Relaxed structures from a DFT study of Cd on In's site next to interstitial H in InP (F-43m)

They can include metastable forms and reference structures, such as a clean host or a free molecule. Learned potentials proposed many of the starting structures, and made any amorphous part.

A periodic cell (CdHIn127P128), relaxed in HSE06:
257
Lattice="-11.8042 11.8042 11.8042 11.8042 -11.8042 11.8042 11.8042 11.8042 -11.8042" pbc="T T T"
In 8.853 11.804 -8.853
P 7.379 7.375 -7.376
P 13.279 7.377 -7.379
P 10.327 10.327 -7.378
P 7.378 13.28 -7.379
In 5.903 5.901 -5.901
In 11.804 5.904 -5.902
In 8.853 8.852 -5.901
In 5.904 11.803 -5.903
P 7.377 4.426 -4.426
P 13.277 4.428 -4.426
P 4.425 7.376 -4.428
P 10.329 7.378 -4.426
P 7.378 10.329 -4.428
P 4.431 13.277 -4.424
In 8.859 5.896 -2.95
In 14.771 5.9 -2.967
In 5.902 8.853 -2.955
In 11.805 8.859 -2.956
In 2.951 11.803 -2.951
In 8.854 11.809 -2.959
In 5.903 14.756 -2.951
In 11.8 2.954 -2.947
In 17.705 2.956 -2.947
In 2.957 17.705 -2.946
P 1.474 1.475 -1.476
P 13.277 1.478 -1.473
P 19.178 1.49 -1.461
P 4.416 4.426 -1.486
P 10.33 4.425 -1.467
P 16.229 4.428 -1.474
P 7.378 7.377 -1.485
P 13.309 7.389 -1.506
P 4.427 10.327 -1.476
P 10.329 10.34 -1.487
P 1.476 13.279 -1.475
P 7.379 13.282 -1.478
P 4.431 16.231 -1.472
P 1.477 19.18 -1.474
In 0.001 0 0.002
In 11.8 0.004 0.003
In 17.705 0.004 0.005
In 2.952 2.949 -0.002
In 8.826 2.919 -0.033
In 14.751 2.955 0.004
In 0.001 5.902 0.001
In 5.909 5.892 -0.018
In 11.836 5.929 -0.033
In 8.863 8.847 -0.018
In 2.947 8.852 -0.006
In 5.902 11.808 -0.006
In 2.951 14.757 -0.002
P 7.336 4.377 1.426
P 10.378 7.419 1.425
P 7.377 -1.475 1.475
P 13.277 -1.475 1.477
P 19.182 -1.475 1.476
P -1.475 1.476 1.476
P 4.416 1.465 1.475
P 10.33 1.484 1.474
P 16.229 1.477 1.477
P 1.478 4.427 1.476
P 13.271 4.425 1.474
P -1.475 7.376 1.476
P 4.424 7.37 1.464
P 1.474 10.329 1.474
P 7.385 10.331 1.464
P 4.425 13.28 1.474
P 10.328 13.277 1.475
P 1.474 16.232 1.474
P 1.471 22.128 1.475
Cd 9.221 5.535 2.584
In 2.946 -0.007 2.949
In 8.859 0.001 2.945
In 14.771 -0.016 2.949
In 5.909 2.934 2.941
In 14.753 5.896 2.945
In 11.822 8.847 2.941
In -0.002 8.855 2.949
In 5.823 8.931 2.906
In -2.952 11.804 2.95
In 2.925 11.829 2.947
In -0.01 14.764 2.949
In 5.9 14.756 2.949
In 2.95 17.707 2.95
In 11.804 -2.95 2.953
In 5.903 -2.95 2.95
In 11.836 2.918 2.978
In 0.001 2.952 2.95
In 17.705 2.951 2.953
In -2.952 5.903 2.952
In 2.949 5.904 2.953
In 8.851 11.805 2.953
In -2.952 17.707 2.951
In -0.003 20.654 2.951
H 7.971 6.779 3.834
P 7.379 -4.425 4.424
P 13.279 -4.427 4.426
P 4.426 -1.477 4.425
P 10.329 -1.475 4.427
P 16.24 -1.486 4.428
P 13.309 1.445 4.438
P 1.473 1.473 4.424
P 7.378 1.466 4.426
P -1.475 4.428 4.425
P 4.424 4.415 4.419
P 16.229 4.426 4.427
P 1.472 7.378 4.427
P 13.288 7.377 4.426
P -1.476 10.329 4.426
P 10.339 10.331 4.419
P 4.389 10.366 4.438
P -4.426 13.28 4.426
P 1.46 13.294 4.429
P 7.377 13.282 4.427
P -1.48 16.235 4.429
P 4.426 16.231 4.426
P 10.379 4.376 4.468
P 7.157 7.597 4.647
In 2.951 -2.952 5.899
In 14.755 -2.954 5.902
In 8.853 -2.95 5.901
In -0.002 0 5.9
In 5.902 -0.004 5.902
In 11.805 -0.005 5.908
In 2.946 2.945 5.902
In 8.863 2.933 5.896
In 14.759 2.95 5.908
In -2.952 2.954 5.899
In -0.002 5.9 5.904
In 11.822 5.892 5.896
In 17.704 5.901 5.901
In -2.951 8.847 5.896
In 2.933 8.858 5.907
In -5.902 11.803 5.9
In -0.006 11.808 5.902
In 5.897 11.821 5.907
In -2.953 14.755 5.903
In 2.947 14.76 5.902
In 5.822 5.857 5.982
In 8.897 8.932 5.981
P 7.378 -7.378 7.378
P 4.436 -4.425 7.367
P 10.327 -4.427 7.376
P 1.478 -1.472 7.372
P 7.378 -1.477 7.378
P 13.282 -1.481 7.381
P -1.476 1.48 7.372
P 4.427 1.475 7.376
P 10.329 1.465 7.388
P -4.427 4.427 7.376
P 1.474 4.425 7.378
P 7.385 4.415 7.38
P 13.29 4.426 7.388
P -7.377 7.377 7.378
P -1.476 7.377 7.378
P 4.388 7.39 7.416
P 10.339 7.37 7.38
P -4.429 10.319 7.367
P 1.467 10.335 7.384
P 7.365 10.366 7.415
P -1.477 13.281 7.378
P 4.42 13.288 7.383
In 14.75 -5.904 8.846
In -2.95 11.788 8.837
In -5.908 14.754 8.848
In 11.805 -8.851 8.853
In 8.854 -5.902 8.853
In 5.904 -2.952 8.852
In 11.803 -2.953 8.853
In 2.951 0 8.852
In 8.854 -0.007 8.858
In -0.002 2.949 8.853
In 5.902 2.945 8.857
In 11.805 2.949 8.852
In -2.952 5.901 8.853
In 2.925 5.898 8.879
In 8.85 5.904 8.855
In -5.902 8.851 8.852
In -0.006 8.853 8.857
In 5.896 8.858 8.87
In 11.81 8.853 8.857
In -8.854 11.804 8.853
In 2.946 11.808 8.857
In 8.856 11.83 8.878
P 10.329 -7.377 10.329
P 7.378 -4.428 10.329
P 13.277 -4.429 10.326
P 4.431 -1.472 10.326
P 10.328 -1.481 10.333
P 1.476 1.477 10.328
P 7.379 1.473 10.331
P -1.477 4.425 10.329
P 4.425 4.425 10.329
P 10.328 4.427 10.326
P -4.426 7.377 10.329
P 1.46 7.38 10.343
P 7.377 7.378 10.331
P -7.381 10.324 10.326
P -1.478 10.329 10.33
P 4.42 10.335 10.337
P 10.33 10.33 10.33
P -4.438 13.25 10.299
In 8.855 -8.844 11.813
In 5.901 -5.9 11.804
In 8.852 -2.954 11.807
In 2.955 -2.945 11.803
In 0.001 -0.001 11.802
In 5.903 0 11.805
In 11.802 0 11.802
In -2.951 2.949 11.805
In 2.95 2.949 11.806
In 8.853 2.952 11.802
In -5.9 5.903 11.807
In -0.01 5.9 11.813
In 5.9 5.9 11.805
In 11.803 5.902 11.803
In -8.854 8.851 11.805
In -2.953 8.854 11.804
In 2.947 8.853 11.809
In 8.854 8.855 11.805
In -5.908 11.8 11.803
P 7.375 -7.373 13.284
P 4.425 -4.426 13.279
P 1.486 -1.465 13.279
P 7.377 -1.477 13.28
P 4.431 1.479 13.279
P 10.327 1.476 13.278
P -4.426 4.425 13.281
P 1.474 4.425 13.281
P 7.378 4.427 13.278
P -7.377 7.377 13.28
P -1.48 7.38 13.284
P 4.426 7.377 13.28
P 10.327 7.376 13.278
In 5.9 -2.952 14.754
In 2.958 0.005 14.754
In -0.002 2.949 14.755
In 5.904 2.953 14.756
In -2.952 5.902 14.756
In 2.95 5.901 14.756
In 5.907 8.847 14.755
P 7.375 -4.429 16.228
P 4.427 -1.475 16.23
P 1.477 1.477 16.229
P -1.477 4.425 16.229
P 4.427 4.427 16.23
In 2.954 -2.951 17.706
In 0.006 0.004 17.706
In -2.95 2.952 17.708
In 2.95 2.952 17.704
In -5.897 5.901 17.7
In -0.003 5.902 17.703
P 1.476 -1.476 19.181
P -1.474 1.476 19.183
P 4.423 1.473 19.177
P 1.471 4.426 19.176

A periodic cell (CdHIn127P128), relaxed in DD-r2SCAN (10.3% exact exchange):
257
Lattice="-11.784 11.784 11.784 11.784 -11.784 11.784 11.784 11.784 -11.784" pbc="T T T"
In 8.838 11.784 -8.837
P 7.367 7.363 -7.363
P 13.256 7.364 -7.365
P 10.31 10.309 -7.365
P 7.365 13.257 -7.366
In 5.893 5.891 -5.89
In 11.784 5.893 -5.891
In 8.838 8.837 -5.89
In 5.894 11.783 -5.892
P 7.364 4.418 -4.418
P 13.255 4.42 -4.418
P 4.418 7.364 -4.42
P 10.311 7.365 -4.418
P 7.366 10.312 -4.42
P 4.423 13.255 -4.416
In 14.745 5.89 -2.961
In 11.785 8.844 -2.95
In 8.839 11.789 -2.953
In 11.779 2.95 -2.941
In 17.675 2.951 -2.942
In 8.844 5.886 -2.944
In 5.892 8.838 -2.95
In 2.946 11.783 -2.946
In 5.893 14.731 -2.946
In 2.953 17.675 -2.94
P 1.472 1.472 -1.474
P 13.254 1.475 -1.47
P 19.146 1.487 -1.459
P 4.408 4.418 -1.484
P 10.311 4.418 -1.463
P 16.201 4.42 -1.471
P 7.365 7.364 -1.482
P 13.286 7.376 -1.502
P 4.419 10.31 -1.474
P 10.311 10.322 -1.484
P 1.473 13.256 -1.472
P 7.367 13.259 -1.475
P 4.424 16.203 -1.469
P 1.475 19.147 -1.471
In 0.001 0 0.002
In 11.779 0.005 0.004
In 17.675 0.003 0.005
In 2.947 2.944 -0.002
In 8.809 2.916 -0.03
In 14.724 2.95 0.004
In 0.001 5.891 0.001
In 5.898 5.882 -0.018
In 11.814 5.92 -0.03
In 2.941 8.838 -0.006
In 8.847 8.832 -0.018
In 5.892 11.788 -0.006
In 2.946 14.731 -0.001
P 7.322 4.372 1.426
P 10.358 7.407 1.426
P 7.364 -1.472 1.472
P 13.255 -1.472 1.474
P 19.149 -1.473 1.473
P -1.472 1.474 1.474
P 4.408 1.462 1.473
P 10.311 1.483 1.472
P 16.201 1.475 1.474
P 1.475 4.419 1.473
P 13.247 4.418 1.472
P -1.472 7.363 1.474
P 4.416 7.357 1.461
P 1.472 10.312 1.472
P 7.373 10.314 1.461
P -1.474 13.258 1.472
P 4.418 13.258 1.472
P 10.311 13.254 1.473
P 1.472 16.204 1.472
P 1.468 22.089 1.473
Cd 9.203 5.527 2.581
In 5.893 -2.945 2.946
In 11.784 -2.945 2.948
In 2.94 -0.007 2.945
In 8.844 0.001 2.94
In 14.745 -0.016 2.945
In 0.001 2.947 2.946
In 5.898 2.928 2.937
In 17.674 2.946 2.948
In -2.946 5.893 2.947
In 2.944 5.894 2.948
In 14.728 5.886 2.94
In -0.002 8.84 2.945
In 11.801 8.832 2.937
In 5.816 8.913 2.899
In -2.947 11.784 2.945
In 2.921 11.808 2.943
In 8.836 11.785 2.948
In -0.009 14.739 2.944
In 5.89 14.731 2.945
In -2.947 17.676 2.946
In 2.946 17.676 2.945
In -0.003 20.619 2.947
In 11.814 2.916 2.974
H 7.967 6.763 3.817
P 7.367 -4.417 4.417
P 13.256 -4.42 4.418
P 4.418 -1.474 4.418
P 10.311 -1.472 4.419
P 16.212 -1.483 4.421
P 13.286 1.444 4.43
P 1.47 1.47 4.417
P 7.365 1.464 4.419
P -1.472 4.42 4.418
P 4.416 4.407 4.411
P 16.201 4.418 4.419
P 1.47 7.365 4.419
P 13.265 7.364 4.419
P -1.473 10.311 4.419
P 4.384 10.346 4.43
P 10.323 10.314 4.411
P -4.418 13.257 4.419
P 1.458 13.271 4.422
P 7.364 13.259 4.419
P -1.477 16.207 4.422
P 4.418 16.203 4.419
P 10.358 4.372 4.462
P 7.153 7.577 4.631
In 2.946 -2.947 5.89
In 8.838 -2.945 5.891
In 14.73 -2.948 5.892
In -0.002 0 5.89
In 5.892 -0.004 5.892
In 11.785 -0.005 5.898
In -2.947 2.948 5.889
In 2.941 2.939 5.892
In 8.847 2.928 5.886
In 14.734 2.945 5.898
In -0.002 5.89 5.894
In 11.801 5.882 5.886
In 17.674 5.891 5.891
In -2.946 8.832 5.886
In 2.93 8.842 5.896
In -5.892 11.783 5.89
In -0.005 11.787 5.893
In 5.887 11.799 5.896
In -2.948 14.73 5.893
In 2.942 14.735 5.893
In 5.816 5.845 5.968
In 8.885 8.913 5.968
P 7.365 -7.365 7.365
P 4.428 -4.417 7.355
P 10.31 -4.419 7.364
P 1.475 -1.47 7.36
P 7.366 -1.474 7.366
P 13.259 -1.478 7.368
P -1.473 1.477 7.36
P 4.419 1.472 7.364
P 10.311 1.462 7.376
P -4.419 4.42 7.364
P 1.472 4.417 7.366
P 7.373 4.407 7.368
P 13.267 4.418 7.376
P -7.364 7.364 7.366
P -1.473 7.364 7.365
P 4.384 7.375 7.4
P 10.323 7.357 7.368
P -4.421 10.301 7.355
P 1.465 10.316 7.37
P 7.354 10.346 7.4
P -1.474 13.259 7.366
P 4.413 13.264 7.37
In 11.785 -8.837 8.838
In 8.838 -5.892 8.838
In 14.724 -5.893 8.831
In 5.894 -2.947 8.837
In 11.782 -2.948 8.838
In 2.946 0 8.838
In 8.839 -0.007 8.844
In -0.002 2.944 8.838
In 5.892 2.939 8.843
In 11.785 2.944 8.837
In -2.947 5.891 8.838
In 8.836 5.894 8.84
In -5.892 8.836 8.837
In -0.005 8.838 8.842
In 11.79 8.838 8.843
In -8.839 11.783 8.838
In -2.945 11.768 8.823
In 2.942 11.788 8.842
In -5.898 14.729 8.834
In 2.922 5.889 8.862
In 5.887 8.842 8.854
In 8.841 11.808 8.862
P 10.312 -7.364 10.312
P 7.365 -4.42 10.311
P 13.254 -4.421 10.309
P 4.423 -1.47 10.309
P 10.311 -1.479 10.315
P 1.473 1.474 10.31
P 7.367 1.47 10.313
P -1.474 4.418 10.312
P 4.418 4.417 10.312
P 10.311 4.419 10.309
P -4.418 7.364 10.311
P 1.459 7.368 10.325
P 7.364 7.365 10.313
P -7.368 10.306 10.309
P -1.474 10.312 10.313
P 4.413 10.316 10.318
P 10.312 10.312 10.312
P -4.43 13.228 10.282
In 8.839 -8.829 11.793
In 5.89 -5.891 11.784
In 2.95 -2.94 11.783
In 8.837 -2.949 11.787
In 0.001 -0.002 11.782
In 5.893 0 11.786
In 11.782 0 11.783
In -2.946 2.945 11.785
In 2.946 2.944 11.786
In 8.838 2.947 11.783
In -5.889 5.893 11.787
In -0.009 5.89 11.793
In 5.89 5.89 11.785
In 11.783 5.891 11.783
In -8.838 8.836 11.786
In -2.948 8.839 11.784
In 2.942 8.838 11.789
In 8.839 8.84 11.785
In -5.898 11.779 11.783
P 7.362 -7.361 13.261
P 4.417 -4.419 13.256
P 1.483 -1.462 13.257
P 7.365 -1.475 13.258
P 4.424 1.477 13.257
P -4.418 4.418 13.258
P 1.472 4.418 13.258
P 7.366 4.42 13.256
P -7.364 7.365 13.258
P -1.477 7.367 13.261
P 4.418 7.364 13.257
P 10.309 7.363 13.256
In 5.89 -2.947 14.729
In 2.953 0.005 14.729
In -0.001 2.945 14.73
In 5.895 2.948 14.731
In -2.947 5.892 14.731
In 2.945 5.891 14.73
In 5.897 8.832 14.73
P 7.363 -4.421 16.201
P 4.42 -1.472 16.202
P 1.475 1.475 16.201
P -1.475 4.418 16.202
P 4.42 4.42 16.203
In 2.949 -2.946 17.676
In 0.006 0.004 17.676
In -2.945 2.947 17.678
In 2.946 2.947 17.674
In -5.887 5.891 17.67
In -0.003 5.893 17.673
P 1.473 -1.474 19.148
P -1.472 1.474 19.15
P 4.416 1.471 19.144
P 1.468 4.419 19.144

A periodic cell (CdHIn127P128), relaxed in r2SCAN:
257
Lattice="-11.8135 11.8135 11.8135 11.8135 -11.8135 11.8135 11.8135 11.8135 -11.8135" pbc="T T T"
In 8.86 11.813 -8.86
P 7.385 7.381 -7.382
P 13.29 7.382 -7.384
P 10.335 10.335 -7.383
P 7.383 13.29 -7.384
In 5.908 5.906 -5.905
In 11.813 5.908 -5.905
In 8.86 8.859 -5.905
In 5.908 11.813 -5.907
P 7.383 4.429 -4.429
P 13.288 4.431 -4.429
P 4.429 7.382 -4.431
P 10.337 7.384 -4.429
P 7.384 10.337 -4.431
P 4.434 13.288 -4.427
In 8.866 5.9 -2.952
In 14.782 5.905 -2.968
In 5.906 8.86 -2.957
In 11.814 8.866 -2.957
In 2.953 11.813 -2.953
In 8.861 11.819 -2.96
In 5.908 14.768 -2.953
In 11.809 2.957 -2.948
In 17.719 2.958 -2.95
In 2.96 17.719 -2.948
P 1.475 1.476 -1.477
P 13.287 1.479 -1.474
P 19.194 1.491 -1.463
P 4.419 4.429 -1.487
P 10.337 4.429 -1.466
P 16.242 4.431 -1.475
P 7.384 7.383 -1.485
P 13.318 7.394 -1.505
P 4.43 10.336 -1.477
P 10.337 10.347 -1.487
P 1.477 13.289 -1.476
P 7.385 13.292 -1.479
P 4.435 16.243 -1.472
P 1.479 19.194 -1.474
In 0.001 0 0.002
In 11.809 0.005 0.004
In 17.719 0.003 0.005
In 8.831 2.924 -0.029
In 2.954 2.951 -0.002
In 14.761 2.957 0.004
In 0.001 5.906 0.001
In 5.912 5.897 -0.018
In 11.842 5.935 -0.029
In 2.948 8.86 -0.006
In 8.869 8.854 -0.018
In 5.906 11.818 -0.006
In 2.953 14.768 -0.001
P 7.341 4.385 1.432
P 10.382 7.425 1.431
P 7.383 -1.476 1.476
P 13.288 -1.476 1.478
P 19.197 -1.477 1.477
P -1.476 1.477 1.478
P 4.419 1.466 1.476
P 10.337 1.487 1.476
P 16.242 1.478 1.478
P 1.479 4.43 1.477
P 13.28 4.429 1.476
P -1.476 7.382 1.478
P 4.427 7.375 1.464
P 1.475 10.338 1.475
P 7.391 10.34 1.464
P -1.478 13.291 1.476
P 4.429 13.291 1.475
P 10.337 13.287 1.477
P 1.476 16.244 1.476
P 1.472 22.145 1.477
Cd 9.223 5.543 2.59
In 8.866 0.002 2.947
In 5.912 2.935 2.944
In 14.765 5.9 2.947
In 5.831 8.935 2.905
In 11.831 8.854 2.944
In 5.907 -2.952 2.953
In 11.813 -2.952 2.955
In 2.947 -0.007 2.952
In 14.782 -0.015 2.952
In 11.842 2.924 2.982
In 0.001 2.954 2.953
In 17.719 2.953 2.955
In -2.954 5.907 2.954
In 2.951 5.908 2.955
In -0.002 8.862 2.952
In -2.954 11.813 2.953
In 2.929 11.837 2.951
In 8.858 11.815 2.955
In -0.009 14.776 2.952
In 5.904 14.768 2.952
In -2.955 17.721 2.954
In 2.953 17.72 2.953
In -0.003 20.67 2.954
H 7.987 6.779 3.825
P 7.385 -4.428 4.428
P 13.29 -4.431 4.429
P 4.429 -1.478 4.429
P 10.337 -1.476 4.43
P 16.253 -1.486 4.432
P 13.318 1.448 4.441
P 1.474 1.474 4.428
P 7.384 1.468 4.43
P -1.476 4.431 4.429
P 4.427 4.417 4.422
P 16.242 4.429 4.43
P 1.474 7.383 4.43
P 13.299 7.383 4.43
P -1.477 10.337 4.43
P 10.349 10.34 4.422
P 4.395 10.371 4.44
P -4.43 13.29 4.43
P 1.462 13.304 4.433
P 7.383 13.292 4.43
P -1.481 16.247 4.433
P 4.429 16.243 4.43
P 10.382 4.385 4.472
P 7.171 7.596 4.642
In 11.81 -5.906 5.904
In 2.954 -2.954 5.905
In 8.86 -2.952 5.906
In 14.767 -2.956 5.906
In -0.002 0 5.905
In 5.906 -0.004 5.907
In 11.814 -0.005 5.912
In 2.948 2.947 5.907
In 8.87 2.935 5.901
In -2.954 2.956 5.904
In 14.771 2.952 5.912
In -0.001 5.905 5.909
In 11.831 5.897 5.901
In 17.718 5.906 5.906
In -2.953 8.854 5.901
In 2.938 8.864 5.911
In -5.907 11.813 5.905
In -0.005 11.817 5.908
In 5.902 11.828 5.911
In -2.955 14.767 5.908
In 2.949 14.771 5.908
In 5.831 5.858 5.982
In 8.908 8.935 5.982
P 7.384 -7.384 7.384
P 4.439 -4.429 7.374
P 10.335 -4.43 7.382
P 1.479 -1.474 7.379
P 7.384 -1.478 7.384
P 13.292 -1.481 7.387
P -1.477 1.481 7.378
P 4.431 1.476 7.383
P 10.337 1.466 7.394
P -4.43 4.431 7.382
P 1.475 4.428 7.384
P 7.391 4.418 7.387
P 13.3 4.429 7.394
P -7.383 7.382 7.384
P -1.477 7.383 7.384
P 4.395 7.393 7.418
P 10.349 7.375 7.387
P -4.432 10.327 7.374
P 1.469 10.342 7.389
P 7.373 10.371 7.418
P -1.478 13.292 7.385
P 4.424 13.297 7.389
In -2.952 11.798 8.845
In 11.814 -8.859 8.86
In 8.86 -5.906 8.86
In 14.761 -5.908 8.853
In 5.908 -2.954 8.86
In 11.812 -2.955 8.86
In 2.953 0 8.86
In 8.861 -0.007 8.866
In 5.906 2.947 8.865
In -0.002 2.952 8.86
In 11.815 2.951 8.859
In -2.954 5.906 8.86
In 2.929 5.903 8.884
In 8.858 5.908 8.862
In -5.907 8.858 8.86
In -0.005 8.861 8.864
In 5.902 8.864 8.875
In 11.82 8.86 8.865
In -8.861 11.813 8.86
In 2.949 11.817 8.864
In 8.863 11.837 8.884
In -5.913 14.766 8.856
P 10.337 -7.383 10.338
P 7.383 -4.431 10.337
P 13.287 -4.432 10.334
P 4.434 -1.474 10.335
P 10.336 -1.482 10.341
P 1.477 1.478 10.336
P 7.385 1.474 10.339
P -1.478 4.429 10.338
P 4.429 4.428 10.338
P 10.336 4.43 10.334
P -4.429 7.383 10.337
P 7.383 7.383 10.339
P -7.387 10.332 10.335
P -1.478 10.338 10.339
P 4.424 10.342 10.344
P 10.338 10.337 10.338
P -4.441 13.262 10.309
P 1.462 7.386 10.351
In 8.862 -8.851 11.822
In 5.905 -5.905 11.814
In 8.859 -2.957 11.816
In 2.957 -2.948 11.812
In 0.001 -0.002 11.812
In 5.908 0 11.815
In 11.812 0 11.812
In -2.953 2.952 11.815
In 2.953 2.952 11.815
In 8.86 2.954 11.812
In -5.904 5.907 11.816
In -0.009 5.905 11.822
In 5.904 5.905 11.815
In 11.812 5.906 11.812
In -8.86 8.858 11.815
In -2.955 8.861 11.813
In 2.949 8.861 11.818
In 8.861 8.862 11.815
In -5.913 11.809 11.812
P 7.381 -7.38 13.294
P 4.428 -4.43 13.289
P 1.487 -1.466 13.29
P 7.383 -1.478 13.291
P 4.435 1.481 13.29
P -4.429 4.429 13.291
P 1.476 4.429 13.291
P 7.384 4.431 13.289
P -7.382 7.383 13.291
P -1.481 7.386 13.294
P 4.429 7.383 13.29
P 10.335 7.382 13.289
In 5.905 -2.955 14.766
In 2.96 0.005 14.766
In -0.001 2.952 14.767
In 5.909 2.956 14.768
In -2.954 5.907 14.768
In 2.953 5.906 14.767
In 5.912 8.854 14.767
P 7.381 -4.432 16.241
P 4.431 -1.476 16.243
P 1.479 1.479 16.241
P -1.478 4.429 16.242
P 4.431 4.431 16.244
In 2.957 -2.954 17.72
In 0.006 0.004 17.72
In -2.952 2.954 17.722
In 2.953 2.955 17.719
In -5.901 5.906 17.715
P 1.477 -1.478 19.196
P -1.475 1.477 19.198
P 4.427 1.474 19.192
P 1.472 4.43 19.192
